{"formula": "V_N near the Al2SiO5/GaN(0001) interface", "case": "6.1 Å into the GaN from interface 2, the N face, (000-1), of GaN against Al2SiO5, at a site bonded to 4 Ga", "xc": "TASK", "remark": "one site in one model; the same calculation in HSE06 missed its lab check", "(+1/-1) charge transition level above the VBM of GaN [eV]": 2.84}
{"formula": "Ga dangling bond with three N back-bonds and added NH2 near the SiO2 interface on the polar faces of GaN", "case": "0.6 Å into the GaN from interface 1, the Ga face, (0001), of GaN against SiO2", "xc": "TASK", "remark": "one site in one model; one charge is only metastable; a lower structure may be missing; the passivant also bonds to other atoms; its depth differs with its charge; the same calculation in HSE06 missed its lab check", "(+2/0) charge transition level above the VBM of GaN [eV]": -0.11, "(+1/0) charge transition level above the VBM of GaN [eV]": -0.42}
{"formula": "near-interface Si dangling bond backed by three N, Si3N4 on GaN(1-100)", "case": "5.0 Å into the amorphous Si3N4 from interface 2", "xc": "HISS", "remark": "one site in one model; a metastable level in HSE06; the same calculation in HSE06 missed its lab check", "(+1/0) charge transition level above the VBM of GaN [eV]": 3.88, "(0/-1) charge transition level above the VBM of GaN [eV]": 3.82}
{"formula": "V_N near the HfO2/GaN(0001) interface", "case": "1.5 Å into the GaN from interface 1, the Ga face, (0001), of GaN against HfO2, at a site bonded to 4 Ga", "xc": "HISS", "remark": "one site in one model; a metastable level in HSE06; the defect moves or rebonds away from this site; includes a wider rearrangement of the stack; not converged with the cell's size; the same calculation in HSE06 missed its lab check", "(+3/+2) charge transition level above the VBM of GaN [eV]": 2.11}
{"formula": "oxygen-vacancy–hydrogen complex near the interface of Al2O3-capped GaN(0001)", "case": "1.1 Å into the amorphous Al2O3 from interface 2, the N face, (000-1), of GaN against Al2O3", "xc": "TASK", "remark": "one site in one model; one charge is only metastable; the passivant doesn't stay bonded at the defect; includes a wider rearrangement of the stack; its depth differs with its charge; the same calculation in HSE06 missed its lab check", "(+2/+1) charge transition level above the VBM of GaN [eV]": -0.26, "(+1/0) charge transition level above the VBM of GaN [eV]": 3.23}
{"formula": "an Al vacancy near the interface of pseudomorphic Al0.5Ga0.5N on GaN(0001)", "case": "3.5 Å into the Al0.5Ga0.5N from interface 2, the N face, (000-1), of GaN against Al0.5Ga0.5N, at a site bonded to 4 N", "xc": "HSE06", "remark": "one site in one model; a metastable level; the defect moves or rebonds away from this site; a broken-symmetry spin state; this method missed its lab check", "(+2/+1) charge transition level above the VBM of GaN [eV]": 0.61, "EC − Et (+2/+1, GaN) [eV]": 2.60, "(+2/+1) charge transition level above the VBM of Al0.5Ga0.5N [eV]": 1.03, "EC − Et (+2/+1, Al0.5Ga0.5N) [eV]": 3.12}